[HSE06 ΔSCF on r2SCAN+rVV10 geometries] hydroxylated α-cristobalite SiO₂(101) (single silanols, 4.9 OH/nm²), N atom (in C9H27N3Sn; bonded to H, 2 C and Sn) of reacted Sn(iPr)(NMe2)3 (turned into C9H27N3Sn (with H2 from the slab, on O)), coverage 0.61 per nm² (remark: not checked against measurements; other products may be lower): core-level N 1s binding-energy shift (relative to N bonded to 2 C and Sn in gaseous Sn(iPr)(NMe2)3) = 3.18 eV